DFT results

At the r2SCAN+rVV10 level, the W_Ga defect in Heusler Co2MnGa (1/8 substitution) shows a DOS within ~0.4 eV of EF of 0.641 states/eV per atom, a spin polarization near the Fermi level of 16.97 %, a cell spin magnetic moment of 36.63 μ_B and a largest local magnetic moment (spin contribution) of 3.199 μ_B. At the r²SCAN level, Zr4NiP (P4/mcc) shows an E_f of -0.7 eV atom⁻¹. At the HSE06 level, Mg2Pb4Se5I (P3m1, no. 156) (distant dopant pair) shows a calculated largest energy gap near the Fermi level of 0.969 eV and a calculated occupied-unoccupied gap of 0.969 eV. According to rMS-RPBEl, MnCu3O4 (Fmmm, no. 69) (remark: doubtful: it includes the strain energy of another functional's geometry) has an alloy formation enthalpy from the P42/mmc parent compounds CuO and MnO of -67.54 meV per atom. At the SevenNet-l3i5+D3(BJ) (machine-learned potential) level, the Va_As⁰ defect (site 3 of 5) in Al7P2As5 (Cm, no. 8) (vs. pure elements, 42 atoms/cell) shows an energy of formation of 3.5 eV. According to r²SCAN, a (10-11) film of Nb6Ni7 (about 8 Å thick) has a DOS within ~0.2 eV of EF of 1.091 states/eV per atom. At the HSE12 level, K2Cr3O10 (P2_1/c, no. 14) shows a calculated largest energy gap near the Fermi level of 3.872 eV and a calculated occupied-unoccupied gap of 3.872 eV. At the HSE06+D3 level, a sheet of GaS2 (P-1) (1 layer) shows a ⟨dNN⟩ of 2.204 Å, a z_max − z_min of the atomic positions of 2.776 Å, a lattice constant a of 3.666 Å and a b lattice parameter of 7.464 Å. According to HSE06+D3, a 2D sheet of PdSe6I2 (P-1, no. 2) (1L) has a calculated min. direct gap of 2.277 eV. At the SevenNet-l3i5 (machine-learned potential) level, ScPtCu (I4mm) shows a V/N of 16 Å³ per atom. According to PET-MAD-S 1.6 (machine-learned potential), the (100) surface of MgPb2SSe2 (Imm2) (8.1 Å film) has a surface energy σ of 0.4 J m⁻². According to r²SCAN, the (11-20) surface of RhCoNiAl3 (P3m1) (6.1 Å film) (remark: doubtful) has a work function of 4.8 eV.